DFT results

gas-phase ion-pair formation e⁻ + Ga(OMe)3 → Ga(OMe)2⁻ + OCH3⁺ (rearranged) + e⁻ by PBE0-D3(BJ)//ωB97X-D3(BJ) (remark: not checked against measurements) -> thermochemical threshold energy at 0 K 8.71 eV
pristine monoclinic HfO₂(1̄11), ligand transfer O* + SOCl2 → O-SOCl* + Cl*, which hands Cl to a top Hf atom (originally bonded to 6 O), 1.31 nm^2 surface supercell by rev-vdW-DF2//r2SCAN+rVV10 (remark: not checked against measurements; the ligand ends on another atom) -> reaction energy (from the separated reactants to the product) -2.66 eV
amorphous In-Ga-Zn oxide (In:Ga:Zn = 3:1:2), O atom (bonded to 3 In and 1 Zn; 3.65 Å from the defect) at an O vacancy (charge +2; the missing O was bonded to 1 In and 2 Zn; nearest metals Zn at 2.2 Å, In at 2.6 Å, Zn at 2.9 Å, Zn at 3.2 Å and In at 3.2 Å) by DFT (r2SCAN) (remark: such values missed their lab check; a learned potential made the glass) -> quadrupole coupling C_Q of ¹⁷O 2.54 MHz, field-gradient asymmetry η 0.41
orthorhombic Ba₂MgIr₄Ge₄ (barium magnesium iridium germanide) (Cmcm, No. 63), geometry optimized at the r²SCAN level, axis convention b < a < c by DFT (PBEsol) -> ballistic conductance per area (across the (001) plane) 0.277 ×10¹⁵ S/m², ballistic conductance per area (across the (100) plane) 0.263 ×10¹⁵ S/m², ballistic conductance per area (across the (010) plane) 0.0882 ×10¹⁵ S/m², ballistic conductance per area (across the (110) plane) 0.161 ×10¹⁵ S/m², ballistic conductance per area (across the (101) plane) 0.272 ×10¹⁵ S/m², ballistic conductance per area (across the (011) plane) 0.165 ×10¹⁵ S/m²
CN-covered Al-terminated γ-TiAl(110), cell cross-section 1.37 nm^2 by rev-vdW-DF2 (remark: not checked against measurements; the surface itself rearranges; at best metastable in rev-vdW-DF2; lies above a mixture of thinner and denser layers in rev-vdW-DF2; may be far too high, as forms that rebuild the surface were set aside) -> mean formation energy per adsorbate (10.2 per nm², against CH4(g), NH3(g) and H2(g)) 1.50 eV, mean formation energy per adsorbate (13.9 per nm², against CH4(g), NH3(g) and H2(g)) 1.62 eV
gaseous HfI4, N₂ bath gas at 100 Pa, reactant at 10 Pa by unimolecular rate theory on PBE0-D3(BJ) (remark: the same calculation in ωB97M-V missed its lab check on main-group rates) -> log10 of an upper bound on the total one-step unimolecular decomposition rate in s⁻¹ (100 °C) -32.0, log10 of an upper bound on the total one-step unimolecular decomposition rate in s⁻¹ (200 °C) -21.8, log10 of an upper bound on the total one-step unimolecular decomposition rate in s⁻¹ (300 °C) -15.4, log10 of an upper bound on the total one-step unimolecular decomposition rate in s⁻¹ (400 °C) -11.1
boron-doped wurtzite AlN (8.33% of cation sites), film orientation (0001), biaxial strain -2%, one Al₄₄B₄N₄₈ SQS, switching path: uniform, via layered hexagonal by r2SCAN+rVV10 (remark: this method missed its lab check; real films switch at far lower fields) -> intrinsic coercive field from the path's steepest slope (forward) 46.0 MV/cm, intrinsic coercive field from the path's steepest slope (backward) 46.2 MV/cm
isolated neutral Mo–Tl atom pair, putative electronic ground state by scalar-relativistic r2SCAN -> highest occupied orbital energy (0.4 Å apart) -3.39 eV, highest occupied orbital energy (0.45 Å apart) -3.44 eV, highest occupied orbital energy (0.5 Å apart) -4.41 eV, highest occupied orbital energy (0.6 Å apart) -4.21 eV, highest occupied orbital energy (0.7 Å apart) -4.06 eV, highest occupied orbital energy (0.8 Å apart) -3.88 eV
α-cristobalite SiO2(101) with 4.9 F per nm², etch step (*O)3SiF + FNO(g) → (*O)2SiF2 + *ONO (FNO breaking the Si-O back bond), 1.63 nm² cell by transition-state theory on r2SCAN+rVV10 (remark: this method missed its lab check on barriers; a lower path may exist) -> log10 of the rate of crossing the barrier in s⁻¹ (from the gas at 1 Torr, per free site, 25 °C) -4.5, log10 of the rate of crossing the barrier in s⁻¹ (from the gas at 1 Torr, per free site, 250 °C) -2.0, log10 of the rate of crossing the barrier in s⁻¹ (from the gas at 1 Torr, per free site, 600 °C) -0.5, log10 of the rate constant of crossing the barrier in s⁻¹ (from the adsorbed state, 25 °C) 1.0, log10 of the rate constant of crossing the barrier in s⁻¹ (from the adsorbed state, 250 °C) 5.3, log10 of the rate constant of crossing the barrier in s⁻¹ (from the adsorbed state, 600 °C) 7.5
the gas-phase reaction AlH2(acac) → AlH2 + acac, acac: acetylacetonate by a collision-limit estimate on PBE0-D3(BJ) with Lindemann falloff (remark: not checked against measurements) -> log10 of an upper bound on the rate constant in s⁻¹ (300 °C, in 100 Pa of N2) -30.5
(404̄3) twin boundary of MoP in its WC-type structure by DFT (PBEsol) (remark: not checked against measurements) -> grain boundary energy 1.751 J/m²
reaction Ta(N(CH3)2)2* → Ta(CH3NCH2)(N(CH3)2)* + H* on Al-terminated Al3Ta(110) by harmonic transition-state theory on r2SCAN+rVV10//rev-vdW-DF2 (remark: the same calculation in rev-vdW-DF2 missed its lab check on barriers; the barrier may be too low, as DFT didn't follow the whole path) -> log10 of the forward rate constant in s⁻¹ (200 °C) 10.9, log10 of the forward rate constant in s⁻¹ (300 °C) 11.2, log10 of the forward rate constant in s⁻¹ (400 °C) 11.3, log10 of the backward rate constant in s⁻¹ (300 °C, per site at unit coverages) 10.2
bulk GaAs (F-43m) in which 3.12% of the gallium sites are occupied by silicon (impurity density 6.9×10²⁰ cm⁻³), periodic neutral impurities, r2SCAN lattice of the undoped host, spin-orbit coupling neglected by HSE06 on r2SCAN geometries (remark: this method missed its lab check) -> rise of the absorption edge (undoped host with as many electrons in rigid bands) 0.795 eV, optical effective mass (undoped host with as many electrons in rigid bands) 0.196 m_e, unscreened plasma energy (undoped host with as many electrons in rigid bands) 2.20 eV
cubic Pt (Fm3̄m, No. 225), under (111)[1̄1̄2] shear, all other stress components relaxed by DFT (r2SCAN) (remark: a lower, probably false magnetic state was set aside) -> stiffness of the softest long-wavelength acoustic wave (at 3.5% shear strain) 18.0 GPa
4H-SiC (P6₃mc, No. 186), tungsten-for-silicon substitution (W_Si), 4H polytype, charge +1, spin 1/2, on the quasi-cubic site of Si, about Cs symmetry, nucleus: Si with 4 C at 1.88 to 1.91 Å, 3.17 Å from the atom with the most spin, mean of 2 alike by PBEsol on HSE06 geometries -> net spin on the atom (in its Voronoi cell) 0.009 electrons
diamond cubic Si, indium–silicon defect pair (In_Si–Siᵢ), charge 0, spin 1/2, about Cs symmetry, nucleus: Si with 4 Si at 2.35 to 2.40 Å, 2.73 Å from the atom with the most spin by hybrid DFT (HSE06) (remark: probably depends on the cell's size; rough, as it's sensitive to the k-mesh; the isotropic part lacks core polarization) -> isotropic ²⁹Si hyperfine coupling a -4.46 MHz, axial ²⁹Si hyperfine coupling b (A∥ = a + 2b) 0.70 MHz
disordered RuO₂ on Ru(0001) with an OH density of 3.8 nm⁻² (ruthenium native-oxide model), reaction Ru(tmm)(CO)3 → Ru(tmm)(CO)2* + CO (Ru(tmm)(CO)3 = tricarbonyl(trimethylenemethane)ruthenium) at a full inhibitor layer of (dimethylamino)trimethylsilane (bound by SiMe3(NMe2) + H* → SiC3H9* + C2H7N; 2.5 per nm²), less one molecule per cell,, simulation cell cross-section 1.57 nm² by r2SCAN+rVV10 (remark: not checked against measurements; one patch of a glass that a learned potential made) -> reaction energy (from the separated reactants to the separated products) -0.75 eV
Si–O bond cleavage in Si(OH)₃-OHf(OH)₃ (hafnium silicate cluster model) by HF₂⁻ in aqueous solution, associative attack at 1 molar etchant, with 3 more water molecules included explicitly by B3LYP-D4/C-PCM (remark: this method missed its lab check; the metal has fewer neighbors than in many solids, so may react far more easily than its film; the metal may hold too few waters; forms with a further bridge, which can be much lower, were left out) -> Gibbs energy rise at 25 °C (between the two points that set ωB97M-V's barrier) 67.3 kJ/mol
amorphous In-Ga-Zn-O (In:Ga:Zn = 1:2:1), O atom (bonded to 1 Ga and 2 Zn at 1.83 to 1.98 Å), defect-free, melt-quenched sample 3 by DFT (r2SCAN) (remark: such values missed their lab check; a learned potential made the glass) -> quadrupole coupling C_Q of ¹⁷O -3.12 MHz, field-gradient asymmetry η 0.59
pseudomorphic Pd/Cu(111) by RPBE (remark: the same calculation in r2SCAN+rVV10 missed its lab check on wetting; this method wrongly makes the bulk metal magnetic) -> energy per atom to add monolayer 1 from the unstrained bulk metal (negative if it wets) -0.10 eV, energy per atom to add monolayer 2 from the unstrained bulk metal 0.30 eV, energy per atom to add monolayer 3 from the unstrained bulk metal 0.18 eV, change in surface energy from the first monolayer, against the bulk metal -0.27 J/m²
gaseous benzotriazole⁺, doublet, cation of: benzotriazole by ωB97X-D3(BJ) -> shortest N-N bond length 1.245 Å, longest N-N bond length 1.424 Å
tetragonal Y₂MgGe₂ (yttrium magnesium germanide) (P4/mbm, No. 127), structure optimized with r2SCAN by DFT (PBEsol) -> ballistic conductance per area (across the (001) plane) 0.293 ×10¹⁵ S/m², ballistic conductance per area (across the (100) plane) 0.197 ×10¹⁵ S/m², ballistic conductance per area (across the (110) plane) 0.191 ×10¹⁵ S/m², ballistic conductance per area (across the (101) plane) 0.280 ×10¹⁵ S/m², ballistic conductance per area (across the (111) plane) 0.269 ×10¹⁵ S/m²
F_O defect in a-Ga-Zn-O (Ga/Zn = 1/5), O site with d(O–Ga) = 1.81 Å and d(O–Zn) = 1.86, 1.92 Å in the defect-free cell, ε_F at CBM, μ = ½E(F₂) and ½E(O₂) by DD-PBE0 (remark: a learned potential made the glass; not checked against measurements; one site in one model; the ion has left its site, so it's more like an interstitial near a neutral vacancy) -> formation energy (charge -1) -0.51 eV
SiO₂ on strain-relaxed Si₀.₅Ge₀.₅(001), Si atom (bonded to 2 Si at 2.38 to 2.41 Å and 2 Ge at 2.41 Å; 1.9 Å into the Si0.5Ge0.5 from the interface) in a stack by hybrid DFT (HSE06) (remark: one small model of the interface; the alloy is an ordered stand-in) -> intrinsic-atomic-orbital (IAO) charge of Si (ground state) 0.01 e